Simulation summary

compound, system, method, remark, result
Mo((CH3)3CN)2(N(CH3)2)2/H2 thermal ALD process for Mo on Mo(321), "doses: 10 Pa for 2 s then 100 Pa for 10 s, with 5 s purges", a mean-field microkinetic model on optB88-vdW//rev-vdW-DF2 (worse than guessing on published processes), "this model missed its lab check; every site acts as a step edge in the model; the model has no sink for the precursor's carbon, so any that stays limits growth; saturation is unsure, as dense layers rebuild the surface; no growth of Mo, with solid MoC favoured; that may be false, as this functional puts deposition too far uphill", net Mo growth per cycle (200 °C) 0.00 atoms/nm²; net Mo growth per cycle (300 °C) 0.00 atoms/nm²; net Mo growth per cycle (400 °C) 0.00 atoms/nm²
"thermal atomic layer deposition of MoSi2 from Mo(C6H6)2, followed by SiH4 and then H2, on the Si-terminated (112) surface of tetragonal MoSi2", "doses: 10 Pa for 2 s then 100 Pa for 10 s then 100 Pa for 10 s, with 5 s purges", a mean-field microkinetic model on RPBE//rev-vdW-DF2 (worse than guessing on published processes), "this model missed its lab check; the model has no sink for the precursor's carbon, so any that stays limits growth; saturation is unsure, as dense layers rebuild the surface; no growth of MoSi2; that may be false, as this functional puts deposition too far uphill", net Mo growth per cycle (400 °C) 0.00 atoms/nm²; net Si growth per cycle (400 °C) 0.00 atoms/nm²
MoO2Br2/SiH4 thermal ALD of Mo3Si (MoO2Br2 dosed first) on Si-terminated Mo3Si(110), "doses: 10 Pa for 2 s then 100 Pa for 10 s, with 5 s purges", a mean-field microkinetic model on rev-vdW-DF2 (worse than guessing on published processes), "this model missed its lab check; some by-products' volatility is assumed; saturation is unsure, as dense layers rebuild the surface; no growth of Mo3Si, with solid SiO2 favoured; that may be false, as this functional puts deposition too far uphill; not yet steady", net Mo growth per cycle (100 °C) 0.015 atoms/nm²; net Si growth per cycle (100 °C) 0.029 atoms/nm²